First-principles data

At the r²SCAN+rVV10 level, a surface W atom (bonded to H, O and 10 W, and to S of the adsorbate; 1.1 Å below the adsorbate-free surface's top heavy atom) beside the adsorbed product of the step H2S → SH* + H* (H2S dissociates at a bond to H) on W(110) surface with a 1/2 ML (2×1) oxygen overlayer in threefold sites (surface coverage 0.88 nm⁻²) (remark: the product may have lower forms) shows a bond length W-H of 2.05 Å, a bond length W-O of 2.13 Å, a shortest bond length W-W of 2.69 Å, a longest bond length W-W of 3.26 Å and a bond length W-S (to the adsorbate) of 2.51 Å.